{"formula": "ZrAgGa", "sg": "P-62m", "xc": "DFT (LDA)", "formation energy [eV/atom]": -0.30}
{"formula": "W6TaNb2", "sg": "C2/m", "xc": "r2SCAN-L", "remark": "doubtful: it includes the strain energy of another functional's geometry", "formation energy [eV/atom]": -0.07}
{"formula": "Sr5LaN4", "sg": "C2/m", "case": "+0.5% biaxial strain in the (100) plane", "xc": "DFT (PBEsol)", "remark": "doubtful: the average over energy may be far from the value at the Fermi level itself, and can even change the other way", "density of states within about 0.2 eV of the Fermi level [states/eV per atom]": 0.309}
{"formula": "Rh8Mo", "sg": "I4/mmm", "xc": "SCAN", "density of states within about 0.2 eV of the Fermi level [states/eV per atom]": 0.929}
{"formula": "C2H6Se6", "sg": "P21/c", "case": "-1.5% uniaxial strain along [010]", "xc": "rVV10", "volume [Å³/atom]": 18.2}
{"formula": "Pd5Fe", "sg": "R32", "xc": "DFT (r2SCAN)", "density of states within about 0.2 eV of the Fermi level [states/eV per atom]": 0.687, "spin polarisation near the Fermi level [%]": -57.33, "largest spin moment on one atom [μB]": 3.549}
{"formula": "AuNaSe2", "sg": "C2/m", "xc": "DFT (PBEsol)", "density of states within about 0.2 eV of the Fermi level [states/eV per atom]": 0.133, "mean Fermi velocity [10⁵ m/s]": 6.923}
{"formula": "Ag5Cu3", "sg": "P4/mmm", "xc": "SOGGA11", "formation energy [eV/atom]": 0.03}